First-principles data

[BSE on r²SCAN] F₅OPSi [Cm]: phosphorus K-edge XANES linear dichroic signal = 1.82 Mb, BSE depth of the lowest-energy P K-edge XAS peak below the CBM = 6.5 eV